With phonons at Γ and the response to a field (r2SCAN), we obtain for AuK2P [Cmcm, No. 63] (temperature: 600, bands: hse06, carriers: electrons, doping: 19) a static permittivity, as AMSET was given it of 12.0 and a polar phonon's effective energy of 18 meV.
Calculations on TiLaN2 [Pnma, No. 62] with PBEsol yield a net magnetic moment of 0.0 μB/atom.
Calculations on sodium yttrium oxide (NaYO2) [R-3m, No. 166] with r2SCAN yield a net magnetic moment of 0.0 μB/atom.
Calculations on CaSiAs2 [Pna21] with HSE06 yield a computed least direct gap of 2.10 eV and a computed band gap with spin-orbit coupling of 1.92 eV.
Calculations on SnBeLi2Te4 [Pc, No. 7] with r2SCAN+rVV10 yield a shear modulus of 14 GPa and a Young's modulus of 37 GPa.
Calculations on yttrium hexaboride (YB6) [Pm-3m, No. 221] with r2SCAN yield a volume of 10 Å³/atom.
With r2SCAN+U, we obtain for Ti2YSrO6 [Pc, No. 7] a computed least direct gap of 0.87 eV.
With r2SCAN, we obtain for BiSc4S2 [Cmcm, No. 63] a computed band gap of 0.0 eV.